Simulation summary

Within r2SCAN+SOC, 312 MAX phase Ti$_{3}$C$_{2}$Ge (under biaxial strain of -0.8% in the (0001) plane) is found to have an electronic DOS in a window of about ±0.4 eV centered on the Fermi energy of 0.308 states/eV per atom, a strain-induced change in total energy of 2.140 meV atom⁻¹ and an avg. in-plane stress (+ = tension) of -3.461 GPa. Mg2CoSn [P63/mmc] (-2% uniaxial strain along [11-20]) was studied in SevenNet-0 (machine-learned potential), where its lowest zone-center optical phonon frequency (negative if imaginary) equals 78.48 cm^-1. Within r2SCAN, HfZrNi4B4 [Cmmm] (+1.2% shear strain between [001] and [010]) (remark: without LO-TO splitting) is found to have a highest Γ-point phonon frequency of 692 cm^-1. Mg4SnSiO8 [I-4] was studied in MACE-MPA-0 (machine-learned potential), where its bulk modulus K equals 102 GPa. AuVO$_{3}$ [R-3, No. 148] was studied in r2SCAN+rVV10, where its hole conductivity effective mass (directional harmonic mean) equals 1.695 mₑ. Rb$_{2}$SeBr$_{4}$ [I4/mmm, No. 139] was studied in PBEsol+D3(BJ), where its average electron effective mass equals 0.71 mₑ. Within HSE06, CaMnCr4Se8 [F-43m] is found to have a volume per atom of 23.1 Å³/atom. BaO4Br2 [Ccce] was studied in SevenNet-l3i5 (machine-learned potential), where its volume per atom equals 22.2 Å³/atom. Within PBEsol, Hg$_{3}$S$_{2}$Te [R3m, No. 160] is found to have an elastic stiffness constant C$_{44}$ of 10.83 GPa, a Hill-averaged Poisson ratio of 0.380, a longitudinal wave velocity of the polycrystalline aggregate of 2.975 km/s, a polycrystalline shear wave velocity of 1.308 km/s and a Θ$_{D}$ (elastic) of 144.4 K. Ba$_{4}$GeP [P4/mmm, No. 123] was studied in PET-MAD-S 1.6 (machine-learned potential), where its bulk modulus K equals 29 GPa. YRhCuZn [F-43m, No. 216] was studied in PBEsol, where its elastic stiffness constant C$_{44}$ equals 5.94 GPa, its Hill-averaged Poisson ratio equals 0.481, its longitudinal wave velocity of the polycrystalline aggregate equals 3.870 km/s, its polycrystalline shear wave velocity equals 0.735 km/s and its Θ$_{D}$ (elastic) equals 98.83 K. Within LDA, YLu3Al4 [Im-3m] is found to have an electronic DOS in a window of about ±0.4 eV centered on the Fermi energy of 0.420 states/eV per atom and a mixing enthalpy with respect to Pm-3m YAl and Pm-3m LuAl of 5.984 meV atom⁻¹. Within GFN1-xTB (tight binding), SnGe$_{6}$Si [P3m1, No. 156] (pressure: 1.5 GPa) (remark: without LO-TO splitting) is found to have a highest Γ-point phonon frequency of 324 cm^-1. Within HSE06, Al$_{2}$WO$_{6}$ [P-31m, No. 162] ((0001)-plane biaxial strain: -3.6%, cell clamped out of plane) is found to have a calculated lowest direct bandgap of 4.594 eV. Within HSE06, Ni$_{5}$Al$_{3}$ [Cmmm, No. 65] (under biaxial strain of +3% in the (010) plane) is found to have a calculated E$_{g}$ of 0.00 eV. Within HISS, Cd$_{2}$Hg$_{3}$Te$_{5}$ [R3m, No. 160] is found to have a calculated lowest direct bandgap of 0.742 eV and a hole conductivity effective mass (directional harmonic mean) of 0.124 mₑ. Within HSEsol, Co$_{3}$MgC [Pm-3m, No. 221] (fixed Co$_{3}$ZnC cell) is found to have a net magnetic moment μ of 0.59 Bohr magnetons per atom. Within mBEEF, K$_{2}$CdSnS$_{4}$ [I-4, No. 82] is found to have a calculated lowest direct bandgap of 2.565 eV. Within SevenNet-0 (machine-learned potential), TiVGe [P4/nmm] is found to have a heat of formation of -0.59 eV/atom. Pt$_{4}$GaSn [P4/mmm, No. 123] was studied in PBEsol, where its ρ × λ parallel to the c axis equals 8.896 10⁻¹⁶ Ω m² and its Hill-averaged Poisson ratio equals 0.403. Within r2SCAN, Na$_{2}$SrPbI$_{6}$ [R3, No. 146] is found to have a density of 4.351 g/cc, an avg. NN distance r$_{NN}$ of 3.195 angstrom, an a of 8.108 angstrom, a c-axis lattice parameter of 22.16 angstrom and a mean distance d$_{avg}$ of the 4 nearest atoms from the I site of 3.252 angstrom. Within PBEsol, Zr$_{3}$Nb$_{2}$TiN$_{6}$ [P3m1, No. 156] is found to have a lowest zone-center optical phonon frequency (negative if imaginary) of 73.24 cm^-1. Within SevenNet-0 (machine-learned potential), Mo3N2 [R-3m] is found to have a Hill shear modulus of 90.67 GPa, a modulus of elasticity (Hill average) of 249.8 GPa, an elastic stiffness constant C$_{11}$ of 458.4 GPa, an elastic stiffness constant C$_{12}$ of 287.0 GPa, an elastic stiffness constant C$_{13}$ of 236.2 GPa and an elastic stiffness constant C$_{33}$ of 637.5 GPa. GeHf$_{3}$C$_{3}$Sn [Pmm2, No. 25] was studied in SCAN (remark: doubtful: it includes the strain energy of another functional's geometry), where its heat of formation equals -0.11 eV/atom. MgCd$_{2}$S$_{3}$ [Immm, No. 71] (shear strain of +1.5% between the [010] and [001] directions) was studied in PBEsol, where its strain-induced change in total energy equals 0.509 meV atom⁻¹ and its τ equals 0.568 GPa. ferroelectric orthorhombic HfO$_{2}$ (-1.5% strain applied along the [001] axis) was studied in PBEsol, where its strain-induced change in total energy equals 2.749 meV atom⁻¹ and its σ$_{uniaxial}$ (tensile > 0) equals -5.073 GPa. Within PBEsol, La$_{2}$PdIrGa$_{4}$ [Amm2, No. 38] is found to have a bulk modulus K of 74 GPa. Within PET-OMAD-S (machine-learned potential), LiZnSeCl [R3m, No. 160] is found to have an elastic stiffness constant C$_{44}$ of 8.21 GPa, a Hill-averaged Poisson ratio of 0.336, a longitudinal wave velocity of the polycrystalline aggregate of 3.959 km/s, a polycrystalline shear wave velocity of 1.969 km/s and a Θ$_{D}$ (elastic) of 235.4 K. CuIn$_{2}$ [Fm-3m, No. 225] was studied in r2SCAN, where its e-ph coupling constant equals 0.327 and its electron MFP at room temperature equals 19.39 nm. CaZnOS [P6$_{3}$mc, No. 186] (-0.75% strain applied along the [11-20] axis) was studied in r2SCAN, where its mean transverse normal strain equals 0.233 %. Within PET-OMat-S (machine-learned potential), AlB$_{4}$N$_{5}$ [Imm2, No. 44] (pressure: 3 GPa) is found to have an average κ$_{L}$ at room temperature of 160.3 W m-1 K-1 and an isotropic average of the lattice thermal conductivity tensor at room temperature in the absence of isotopic disorder of 180.2 W m-1 K-1. SiC [C2/m, No. 12] (-2.4% strain applied along the [100] axis) was studied in HSE06, where its longest Si bond length in the first coordination shell equals 1.914 angstrom and its mean transverse normal strain equals 0.330 %.